DFT results

Formula & Symmetry & System & Theory & Remark & Result \\
\hline
CdLi$_{2}$O$_{4}$Si & Pmn2$_{1}$, orthorhombic & In at the Si position (In$_\text{Si}$), site fraction 1/4 & HSE & - & calculated widest band gap in the vicinity of the Fermi level 2.986 eV; calculated energy separation between the highest filled and lowest empty states 0.854 eV; net spin magnetisation per cell 1 μ_B; maximum site-projected spin moment 0.438 μ_B \\
sodium cadmium chloride (Na$_{2}$CdCl$_{4}$) & Cmmm, orthorhombic & - & GGA-PBEsol & - & ΔH$_{f}$ -1.54 eV atom⁻¹ \\
cadmium mercury telluride (Cd$_{5}$Hg$_{2}$Te$_{7}$) & Cm, monoclinic & neutral Hg-on-Te antisite (Hg$_\text{Te}$) (site 6 of 7), supercell size: 42 atoms & r²SCAN+D3(BJ)-ATM & doubtful & net spin magnetisation per cell 0.204 μ_B; maximum site-projected spin moment 0.029 μ_B \\
ordered In$_{0.5}$Ga$_{0.5}$As$_{0.75}$Sb$_{0.25}$ & Cm, monoclinic & (010) slab, 10.6 Å thick film & GGA-PBEsol & - & EA 4.20 eV \\
Co-Pt-Ni-Al compound Co$_{2}$Pt$_{2}$NiAl & P4mm, tetragonal & - & GGA-PBEsol & - & atomic volume 12.4 Å^3/atom \\
barium zinc antimonide (BaZn$_{2}$Sb$_{2}$) & - & thin film exposing the (100) face, around 13 Å in thickness, indices relative to the ordered structure's axes & HSE & - & mean density of states in a window of roughly ±0.2 eV centred on E$_{F}$ 0.290 states/eV per atom \\
Ni-Fe compound Ni$_{3}$Fe & P6$_{3}$/mmc, hexagonal & Ru at the Fe position (Ru$_\text{Fe}$), site fraction 1/6 & GGA-PBEsol & - & mean density of states in a window of roughly ±0.4 eV centred on E$_{F}$ 0.950 states/eV per atom; spin polarisation of the electronic states near the Fermi level -44.02 %; net spin magnetisation per cell 26.31 μ_B; maximum site-projected spin moment 2.884 μ_B \\
ISiTe & C2/m, monoclinic & - & PET-MAD-S 1.6+D3(BJ) (machine-learned potential) & - & bulk modulus B 16 GPa \\
ClSSc & Pmmn, orthorhombic & freestanding sheet, 3-layer & HSE06+D3 & - & cleavage energy 0.19 J/m^2 \\
rubidium copper oxide (RbCuO$_{2}$) & C2/c, monoclinic & Ba at the Rb position (Ba$_\text{Rb}$), site fraction 1/8 & SevenNet-l3i5 (machine-learned potential) & - & ΔE$_{sub}$ -2.70 eV \\
FGaMoO$_{4}$ & P4/nmm, tetragonal & (100) slab, 13.6 Å thick film & r²SCAN+rVV10 & - & EA 4.91 eV \\
tantalum tungsten nitride (TaW$_{3}$N$_{4}$) & P-6m2, hexagonal & (11-20) slab, 4.3 Å thick film & r²SCAN+SOC & - & mean density of states in a window of roughly ±0.2 eV centred on E$_{F}$ 0.584 states/eV per atom \\